Simulation summary

* non-crystalline Al2O3 with 7.2 surface OH groups per square nanometer, Mo(CO)6 adsorbed on a full inhibitor layer of ethanol (bound by EtOH + OH* → C2H5O* + H2O; 5.4 per nm²), cell footprint 1.11 nm²: transition-state theory on HSE06-D3(BJ)//r²SCAN+rVV10 (remark: not checked against measurements; one patch of a glass that a learned potential made; the slab has a lower form; with estimated vibrations) Ea(molecular desorption, 250 °C) in the Arrhenius rate law 0.49 eV, log10 of the molecular desorption rate constant in s⁻¹ at 150 °C 10.6, log10 of the molecular desorption rate constant in s⁻¹ at 250 °C 11.7, log10 of the molecular desorption rate constant in s⁻¹ at 350 °C 12.5
* hydroxylated monoclinic ZrO2(-111) facet bearing 4.5 bridging OH groups per square nanometer, tricarbonyl(trimethylenemethane)ruthenium adsorbed on a full inhibitor layer of butanethiol (bound by BuSH + OH* → C4H9S* + H2O; 3.0 per nm²), less one molecule per cell,, cell footprint 1.33 nm²: transition-state theory on ωB97M-V//r²SCAN+rVV10 (remark: not checked against measurements; with estimated vibrations) Ea(molecular desorption, 250 °C) in the Arrhenius rate law 1.02 eV, log10 of the molecular desorption rate constant in s⁻¹ at 150 °C 5.9, log10 of the molecular desorption rate constant in s⁻¹ at 250 °C 8.2, log10 of the molecular desorption rate constant in s⁻¹ at 350 °C 9.8
* bare W(110) surface, tetraisopropoxohafnium adsorbed, cell footprint 1.48 nm²: transition-state theory on rev-vdW-DF2//r²SCAN+rVV10 (remark: this method missed its lab check on desorption) Ea(molecular desorption, 250 °C) in the Arrhenius rate law 3.39 eV, log10 of the molecular desorption rate constant in s⁻¹ at 150 °C -17.4, log10 of the molecular desorption rate constant in s⁻¹ at 250 °C -9.7, log10 of the molecular desorption rate constant in s⁻¹ at 350 °C -4.5, log10 of the molecular desorption rate constant in s⁻¹ at 450 °C -0.7
* bare Cu(111) surface, (cyclopentadienyl)tris(dimethylamido)hafnium adsorbed on a full inhibitor layer of pivalic acid (bound by tBuCOOH → C5H9O2* + ½ H2; 3.4 per nm²), less one molecule per cell,, cell footprint 1.48 nm²: transition-state theory on optB88-vdW//r²SCAN+rVV10 (remark: not checked against measurements; the inhibitors move aside, over an unknown barrier; with estimated vibrations) Ea(molecular desorption, 250 °C) in the Arrhenius rate law 1.28 eV, log10 of the molecular desorption rate constant in s⁻¹ at 150 °C 3.9, log10 of the molecular desorption rate constant in s⁻¹ at 250 °C 6.8, log10 of the molecular desorption rate constant in s⁻¹ at 350 °C 8.8
* bare Ru(0001), tetrakis(ethylmethylamido)hafnium adsorbed on a full inhibitor layer of aniline (bound by aniline → C6H6N* + ½ H2; 1.9 per nm²), 1.57 nm² cell: transition-state theory on optB88-vdW//r²SCAN+rVV10 (remark: not checked against measurements; with estimated vibrations) Ea(molecular desorption, 250 °C) in the Arrhenius rate law 1.25 eV, log10 of the molecular desorption rate constant in s⁻¹ at 150 °C 5.5, log10 of the molecular desorption rate constant in s⁻¹ at 250 °C 8.4, log10 of the molecular desorption rate constant in s⁻¹ at 350 °C 10.3
* AlN(0001) with 3/4 ML NH2 and 1/4 ML NH3 on the top-layer Al atoms, dicarbonyl(cyclopentadienyl)(ethyl)ruthenium adsorbed, cell footprint 1.00 nm²: transition-state theory on HSE06-D3(BJ)//r²SCAN+rVV10 (remark: not checked against measurements; the polar slab has an unscreened field) Ea(molecular desorption, 250 °C) in the Arrhenius rate law 0.54 eV, log10 of the molecular desorption rate constant in s⁻¹ at 150 °C 11.2, log10 of the molecular desorption rate constant in s⁻¹ at 250 °C 12.5
* amorphous SiO2 with 4.1 OH per nm², MoO2Cl2 adsorbed on a full inhibitor layer of butylphosphonic acid (bound by BuPO3H2 + OH* → PC4H10O3* + H2O; 3.4 per nm²), less one molecule per cell,, 1.45 nm² cell: transition-state theory on r²SCAN+rVV10 (remark: not checked against measurements; one patch of a glass that a learned potential made; the slab has a lower form; with estimated vibrations) Ea(molecular desorption, 400 °C) in the Arrhenius rate law 1.09 eV, log10 of the desorption prefactor of the molecularly adsorbed species in s⁻¹ at 400 °C 17.3, log10 of the molecular desorption rate constant in s⁻¹ at 250 °C 6.7, log10 of the molecular desorption rate constant in s⁻¹ at 400 °C 9.1, log10 of the molecular desorption rate constant in s⁻¹ at 550 °C 10.6
* TiN(100) (clean surface), bis(ethylcyclopentadienyl)ruthenium adsorbed on a full inhibitor layer of HCOOH (bound by HCOOH → CHO2* + ½ H2; 5.6 per nm²), less one molecule per cell,, cell footprint 1.78 nm²: transition-state theory on rev-vdW-DF2//r²SCAN+rVV10 (remark: not checked against measurements; with estimated vibrations) Ea(molecular desorption, 250 °C) in the Arrhenius rate law 0.66 eV, log10 of the molecular desorption rate constant in s⁻¹ at 150 °C 10.4, log10 of the molecular desorption rate constant in s⁻¹ at 250 °C 11.9, log10 of the molecular desorption rate constant in s⁻¹ at 350 °C 12.9
* non-crystalline HfO2 with 6.7 surface OH groups per square nanometer, tetrakis(dimethylamido)hafnium adsorbed on a full inhibitor layer of butylphosphonic acid (bound by BuPO3H2 + OH* → PC4H10O3* + H2O; 3.3 per nm²), cell footprint 1.19 nm²: transition-state theory on HSE06-D3(BJ)//r²SCAN+rVV10 (remark: not checked against measurements; one patch of a glass that a learned potential made; with estimated vibrations) Ea(molecular desorption, 250 °C) in the Arrhenius rate law 0.68 eV, log10 of the molecular desorption rate constant in s⁻¹ at 150 °C 10.9, log10 of the molecular desorption rate constant in s⁻¹ at 250 °C 12.5
* β-Si3N4(0001) with surface group densities of 6.0 nm⁻² (OH) and 6.0 nm⁻² (NH), bis(2,4-dimethylpentadienyl)ruthenium adsorbed, cell footprint 1.50 nm²: transition-state theory on optB88-vdW//r²SCAN+rVV10 (remark: not checked against measurements; the slab has a lower form) Ea(molecular desorption, 250 °C) in the Arrhenius rate law 0.90 eV, log10 of the molecular desorption rate constant in s⁻¹ at 150 °C 7.0, log10 of the molecular desorption rate constant in s⁻¹ at 250 °C 9.1, log10 of the molecular desorption rate constant in s⁻¹ at 350 °C 10.4, log10 of the molecular desorption rate constant in s⁻¹ at 450 °C 11.4
* Cu2O(100) with 5.6 bridging OH/nm² (model of native copper oxide), butylphosphonic acid adsorbed, cell footprint 1.43 nm²: transition-state theory on r²SCAN+rVV10 (remark: not checked against measurements) Ea(molecular desorption, 250 °C) in the Arrhenius rate law 1.60 eV, log10 of the desorption prefactor of the molecularly adsorbed species in s⁻¹ at 250 °C 20.7, log10 of the molecular desorption rate constant in s⁻¹ at 150 °C 1.7, log10 of the molecular desorption rate constant in s⁻¹ at 250 °C 5.3, log10 of the molecular desorption rate constant in s⁻¹ at 350 °C 7.8, log10 of the molecular desorption rate constant in s⁻¹ at 450 °C 9.5
* bare Mo(110) surface, tricarbonyl(1,3-cyclohexadiene)ruthenium adsorbed, cell footprint 1.12 nm²: transition-state theory on r²SCAN+rVV10 Ea(molecular desorption, 250 °C) in the Arrhenius rate law 5.64 eV, log10 of the desorption prefactor of the molecularly adsorbed species in s⁻¹ at 250 °C 21.4, log10 of the molecular desorption rate constant in s⁻¹ at 150 °C -45.8, log10 of the molecular desorption rate constant in s⁻¹ at 250 °C -33.0, log10 of the molecular desorption rate constant in s⁻¹ at 350 °C -24.3, log10 of the molecular desorption rate constant in s⁻¹ at 450 °C -18.0